Calculated properties

DFT (r2SCAN) run on NiAs-type RhBi, (10-11) surface, differently terminated finished: E_surf = 1.07 J m-2